the reaction SiH2I2* → SiH2I* + I* on Si-terminated C54-TiSi2(111) precovered with 17.6 Ti per nm², 1.36 nm² cell / RPBE//rev-vdW-DF2 (remark: no saddle, as the path falls straight to the products; a reactant or product has no intact minimum; further bonds break past the saddle) / highest energy on the proposed pathway, relative to the vapor-phase reactant -3.72 eV
amorphous multicomponent oxide with In, Ga and Zn cations in a mole ratio of 4:2:3, O atom (bonded to 2 In, 1 Ga and 1 Zn; 3.04 Å from the defect) at an O vacancy holding one H (charge +1; as H on metal; the missing O was bonded to 3 In; nearest metals In at 2.0 Å, In at 2.5 Å, Zn at 2.8 Å, In at 2.9 Å and In at 3.3 Å) / r2SCAN meta-GGA (remark: not checked against measurements; a learned potential made the glass; without the cell's charged background, about 0.2 eV higher per unit of positive charge; with the core hole its sign may differ) / initial-state ΔBE(O 1s) vs. the O mean in the defect-free film 0.28 eV / defect-induced initial-state shift in the O 1s binding energy of the same atom 0.00 eV
N2 adsorbed on the (0001) face of ruthenium with an existing adlayer of 1.9 EtCp/nm², slab area 1.59 × 10⁻¹⁴ cm² per cell / optB88-vdW//rev-vdW-DF2 (remark: the same calculation in rev-vdW-DF2 missed its lab check on clean surfaces; the clean surface's cell may differ in width) / adsorption energy relative to that on the clean surface (positive = destabilized) -0.13 eV
interstitial N at the metastable form of the coincidence interface of C54 TiSi2(001) with N-terminated wurtzite AlN(000-1), most stable interstitial site, one solute atom per 0.79 nm², matched at 4:9 surface cells, rotated by 0.1°, AlN strained by 2.5% and 1.9%, with a the shortest axis and c the longest / r2SCAN meta-GGA (remark: not checked against measurements; an idealized interface, with no sites tried inside the AlN; the clean interface may be only metastable) / interstitial segregation energy with respect to bulk TiSi2 (negative if segregation is exothermic) -2.60 eV
I2 adsorbate on the silicon-terminated (112) face of tetragonal-phase MoSi2 / detailed balance with unit sticking on r2SCAN+rVV10//rev-vdW-DF2 (remark: the same calculation in rev-vdW-DF2 missed its lab check on binding energies) / lg(k_des/s⁻¹) at T = 200 °C 1.3 / lg(k_des/s⁻¹) at T = 300 °C 3.7 / lg(k_des/s⁻¹) at T = 400 °C 5.4
monoclinic HfO2(-111) hydroxylated to 2.3 bridged and 2.3 terminal OH groups/nm², N atom (bonded to 2 C and Zr; accepting an H bond from O; one of 2 alike) of intact adsorbed ZrCp(NMe2)3, adsorbed at an areal density of 0.76/nm² / PBEsol ΔSCF on r2SCAN+rVV10 geometries (remark: not checked against measurements) / XPS chemical shift of N 1s relative to nitrogen bonded to 2 C and Zr in gaseous cyclopentadienyl tris(dimethylamino)zirconium 0.21 eV
AgBi6S9 (C2/m), r2SCAN structure, axes b < a < c / LAK + Boltzmann transport with a constant relaxation time (remark: the same calculation in r2SCAN missed its lab check on Hall coefficients for a constant mean free path; without dispersion, so weakly bound layers or chains may lie too far apart; a component's sign depends on the scattering that is assumed; so anisotropic that a polycrystal's value can lie far from the mean; numerically unsure, as it hardly conducts in one direction) / ordinary Hall effect (OHE) coefficient averaged over orientations at 295 K (weak field, negative for electrons) -30.9 ×10⁻¹⁰ m³/C
gas-phase reaction SiMe3Et → SiHMe3 + C2H4 / transition-state theory on r2SCAN-D4//PBE0-D3(BJ) (remark: not checked against measurements) / log10 of the first-order rate coefficient at the high-pressure limit, in s⁻¹, at 200 °C -27.3 / log10 of the first-order rate coefficient at the high-pressure limit, in s⁻¹, at 300 °C -20.2 / log10 of the first-order rate coefficient at the high-pressure limit, in s⁻¹, at 400 °C -15.3
bare (110) face of tungsten, reaction HfCp(OMe)3 → Hf(C5H5)(OMe)2* + OMe* (HfCp(OMe)3 = (cyclopentadienyl)trimethoxohafnium) at a full inhibitor layer of acetic acid (bound by AcOH → C2H3O2* + ½ H2; 7.4 per nm²), less one molecule per cell,, at a gas pressure of 10 Pa, in a 1.48 nm² simulation cell / transition-state theory on rev-vdW-DF2//r2SCAN+rVV10 (remark: not checked against measurements; from a constrained structure, not a true saddle; the final products' energy is unknown; the inhibitors move aside, over an unknown barrier; with estimated vibrations) / log10 of the net turnover frequency in s⁻¹ at 150 °C, neglecting competing reactions -48.1 / log10 of the net turnover frequency in s⁻¹ at 250 °C, neglecting competing reactions -40.1 / log10 of the net turnover frequency in s⁻¹ at 350 °C, neglecting competing reactions -34.6
germanium at the Σ5 (310)[001] symmetric tilt grain boundary in bcc molybdenum, areal solute density 1/0.78 nm⁻² / DFT (PBEsol) (remark: only its sign in r2SCAN was checked against measurements) / effect of solute on work of separation, per solute atom, Rice-Wang (positive = cohesion-enhancing, negative = embrittling), ground-state solute site on either fracture surface -1.51 eV
low-density amorphous structure of InGaZnO4 at 4.75 grams per cubic centimetre, O atom (bonded to 2 In and 1 Zn; 3.67 Å from the defect) at an O vacancy holding one H (charge -1; as H on metal; the missing O was bonded to 1 In, 1 Ga and 2 Zn; nearest metals Zn at 1.7 Å, Ga at 2.0 Å, Zn at 2.3 Å, In at 2.5 Å and Zn at 3.2 Å) / HSE06 on r2SCAN geometries (remark: such values missed their lab check; a learned potential made the glass; it may ionize in a larger cell; metals trap two of the electrons, and in HSE06 such forms are almost never as stable as charge +1) / NQCC C_Q for ¹⁷O -5.75 MHz
a free-standing (11-20) film of 6 cation layers cut from α (corundum, R-3c) Ga2O3, indexed on a 5.0 × 5.0 × 13.4 Å cell, with 2 H2O taken up on each face per 39 Å² cell / one-shot HSE06 on r2SCAN+rVV10 orbitals and geometries (remark: not checked against measurements; sensitive to the arrangement of H) / change in ionization potential relative to the bare film (from the bulk VBM, averaged over both surfaces) -1.77 eV
Mg substituting for Al at the Σ3 (112)[1-10] symmetric tilt grain boundary in CsCl-type RuAl, GB solute coverage = 2.29 atoms nm⁻² / r2SCAN + Landauer transport (remark: this method missed its lab check on pure metals' clean boundaries; may not be converged) / change in specific resistance relative to the clean grain boundary 0.044 fΩ m² / RA 0.700 fΩ m² / average reflection probability R 48.9 % / area-normalized Landauer conductance 0.6988 ×10¹⁵ S/m²
(101) surface of α-cristobalite SiO2 with 4.9 Q³ silanols per nm², reaction O-ZrCl3* + H → O-ZrCl2* + HCl (ligand's removal by a hydrogen atom; following O-H* + ZrCl4 → O-ZrCl3* + HCl; the grafted Zr is bonded to one O and one OH of the surface), simulation box cross-sectional area: 1.63 nm2 / transition-state theory on rev-vdW-DF2//r2SCAN+rVV10 (remark: not checked against measurements; the products lie above the transition state) / log10 of the reaction rate per free site (s⁻¹) from the gas phase at 1 Torr and 100 °C 4.7 / log10 of the reaction rate per free site (s⁻¹) from the gas phase at 1 Torr and 200 °C 4.9 / log10 of the reaction rate per free site (s⁻¹) from the gas phase at 1 Torr and 300 °C 5.0 / log10 of the reaction rate per free site (s⁻¹) from the gas phase at 1 Torr and 400 °C 5.1
(La, Ga)-codoped Hf0.5Zr0.5O2 in the antipolar Pbca structure (3.12% and 3.12% cation substitution, respectively, with compensating vacancies at 1.56% of O sites), fully relaxed, single Hf15Zr15LaGaO63 SQS / HSE06 on r2SCAN+rVV10 geometries (remark: not checked against measurements) / highest occupied level relative to that of the polar Pca2_1 phase, aligned at the anions -0.07 eV / conduction band minimum relative to that of the polar Pca21 phase (aligned at the anions) 0.22 eV
interstitial O in non-crystalline In-Ga oxide of metal ratio In:Ga = 1:5, at a site where it rests at charge 0 as a peroxide ion, with O bonded to Ga at 1.88 Å, In at 2.13 Å, and O bonded to Ga at 1.96 Å, Ga at 1.98 Å, Fermi level at the conduction band minimum, against ½O2 / DD-PBE0 (remark: a learned potential made the glass; not checked against measurements, and a related check on crystals missed; one site in one model) / E_form, charge state 0 0.95 eV / E_form, charge state -2 -2.64 eV
pair of neutral Cd and In atoms in vacuum, lowest state found, classical two-body scattering using the repulsive portion of V(R), COM collision energy / scalar-relativistic MP2 (remark: not checked against measurements) / momentum transfer cross-section σ_mt at a collision energy of 100 eV 5.43 Å²
polar Pca2₁ phase of Hf0.5Zr0.5O2 with 6.25 cat.% Ge, in-plane cell vectors of the polar phase's (111) plane scaled by +2% biaxial strain, own orientation of lowest energy, one special quasi-random Hf15Zr15Ge2O64 cell / r2SCAN+rVV10 (remark: not checked against measurements) / shortest pseudocubic lattice parameter 5.051 Å / length of the middle pseudocubic axis 5.073 Å / largest of the three pseudocubic cell lengths 5.331 Å
H adsorbed on clean Rh(111), coverage 4.0 nm⁻², periodic surface cell, 0.75 nm² in area / r2SCAN+rVV10 (remark: from a provisional projection; r2SCAN+rVV10's magnetism here may be an artefact) / bond-averaged H–Rh ICOHP for added H with 3-fold Rh coordination in an fcc hollow -1.63 eV / bond order (ICOBI) averaged over the bonds from added H in a face-centred cubic (fcc) hollow to its 3 Rh neighbours 0.24
indium zinc oxide (amorphous, 1 In per 3 Zn), In atom (bonded to 5 O at 2.05 to 2.18 Å), pristine, quenched model 3 / HSE06 on r2SCAN geometries (remark: such values missed their lab check, which had only other elements; a learned potential made the glass) / QCC C_Q for In-115 124 MHz
gaseous CF3CF2CF / ωB97M-V//ωB97X-D3(BJ) (remark: not checked against measurements) / ionization energy (adiabatic, cation rearranged) 9.08 eV
HfSiO4 (I41/amd), vacancy of Hf, charge +1, spin 1/2, about C1 symmetry, nucleus: Si with 4 O at 1.60 to 1.70 Å, 1.7 Å from the atom with the most spin / HSE06 hybrid DFT (remark: the state is in doubt; the isotropic part lacks core polarization) / ²⁹Si HFC A_xx (principal value of smallest magnitude) 29.8 MHz / ²⁹Si hyperfine parameter A_2 (principal values ordered by magnitude) 32.2 MHz / silicon-29 hyperfine interaction along the principal axis of strongest coupling 33.2 MHz
clean (100)-oriented TiN surface, reaction [CH3O]* + Hf(NMe2)4 → NMe2* + [CH3O]Hf(NMe2)3 (Hf(NMe2)4 = tetrakis(dimethylamido)hafnium) at a full inhibitor layer of trimethoxy(propyl)silane (bound by Si(nPr)(OMe)3 → SiC5H13O2* + CH3O*; 1.7 per nm²), at a gas pressure of 10 Pa, in a 1.78 nm² simulation cell / transition-state theory on optB88-vdW//r2SCAN+rVV10 (remark: not checked against measurements; an unconfirmed saddle; its electronic state is in doubt; other bonds change too; the separated products may be too high; with estimated vibrations) / log10 of the net turnover frequency in s⁻¹ at 150 °C, neglecting competing reactions -10.4 / log10 of the net turnover frequency in s⁻¹ at 250 °C, neglecting competing reactions -9.8 / log10 of the net turnover frequency in s⁻¹ at 350 °C, neglecting competing reactions -9.4
orthorhombic (Pca2_1) Hf0.5Zr0.5O2(001) ferroelectric capacitor with Mo(110) electrodes at zero bias, 8 cation planes thick, ordered alloy, bcc Mo strained to fit the film, abrupt single-domain model, polarization counted from cubic fluorite, with 1/2 O removed and 1/2 F added for each outermost cation at its top interface / TASK on r2SCAN+rVV10 geometries (remark: not checked against measurements) / difference in electron barrier height averaged over both contacts (upward minus downward polarisation) 0.12 eV
gas-phase dissociative electron attachment e⁻ + SiMe3(vinyl) → SiMe2(vinyl)⁻ + CH3 / CCSD(T)//ωB97X-D3(BJ) (remark: not checked against measurements) / thermochemical threshold at 0 K 2.81 eV
first transition state in the aqueous cleavage of the Si-Si bond of Si(GeH3)2(OH)-SiH3 (a cluster model of SiGe) by HF2⁻, 3 further explicit waters, etchant at 1 mol/L, associative path; at this point: Si-F forms and 2 H transfers / ωB97M-V/SMD//B3LYP-D4 / Wiberg bond index of the Si–Si bond to the leaving group 0.93 / IAO charge on the central Si atom 0.73 e / leaving-silicon IAO charge 0.36 e / bond order (Wiberg) of the nascent Si–F bond 0.20
O_i defect in amorphous In-Ga-Zn oxide, cation ratio In:Ga:Zn = 2:1:1, site hosting a peroxo group at defect charge 0, one O having Ga and In neighbors at 2.01 and 2.18 Å respectively, its partner three In at 2.20, 2.21 and 2.60 Å / HISS (remark: a learned potential made the glass; not checked against measurements, and a related check on crystals missed; one site in one model) / (0/2-) level's depth below the conduction band minimum 1.05 eV / (0/2-) level relative to the valence band maximum 2.33 eV
(0001)-oriented wurtzite GaN between short-circuited titanium-terminated TiC(111) electrodes, sharp-interface monodomain model, 8 cation planes, TiC (NaCl prototype, Fm-3m) strained to the film's in-plane cell / PBEsol with a finer k-mesh on r2SCAN+rVV10 geometries (remark: the same calculation in HSE06 missed its lab check; a band edge is near the Fermi level in r2SCAN+rVV10, so carriers may spill into the film; in GaN, electron barriers came out too high and hole barriers too low) / conduction-band offset from the electrode Fermi level (P away from the interface) -0.09 eV / electron Schottky barrier height with polarization pointing toward the interface 0.69 eV / hole SBH at the interface on the tail side of the polarization vector 2.00 eV / depth of the valence-band maximum below the electrode Fermi level (P toward the interface) 1.21 eV
the reaction MoNF* + H* → MoN* + HF* on Mo/N-terminated β-Mo2N(001) / optB88-vdW//rev-vdW-DF2 (remark: the same calculation in rev-vdW-DF2 missed its lab check; the saddle is only one stage's, and another may be higher; DFT didn't follow the whole path) / activation barrier with respect to the separately adsorbed reactants 2.15 eV
clean NiSi(010) (Pnma setting, b the shortest axis), Cl atom (bonded to Hf, and to Ni of the surface; one of 2 alike) of intact adsorbed HfCl4, adsorbed at an areal density of 0.89/nm² / PBEsol ΔSCF on r2SCAN+rVV10 geometries (remark: not checked against measurements; the thin slab distorts; the surface is metastable, as it has a lower form) / BE(Cl 2p3/2) + Φ(adsorbate-free surface) − BE(Cl 2p3/2, Cl bonded to Hf in HfCl4 gas) -2.41 eV
4H-SiC (P63mc), vacancy on Si's site, 4H polytype, hexagonal (h) Si site, charge +2, no free-carrier scattering, 1e20 defects/cm³, averaged over directions / r2SCAN + T-matrix and Boltzmann transport (remark: this method missed its lab check on dopants that give free carriers; the defect's scattering is probably a little low; the change in the bonds probably reaches beyond the atoms calculated; a lower structure may have been missed; this charge state may not be the stable one; sensitive to a small gap between the defect's levels) / lattice thermal conductivity reduction at 300 K 67 % / excess thermal resistivity at 300 K 4.8 m K/kW
layer of atomic N on the Al-terminated θ-CuAl2(001) surface, 5.5 × 10¹⁴ N atoms/cm² / BEEF-vdW on rescaled rev-vdW-DF2 geometries (remark: the same calculation in rev-vdW-DF2 missed its lab check on pure metals) / mean adsorption energy per N atom (N taken from gaseous NH3 minus 3/2 H2, negative if exothermic) -0.65 eV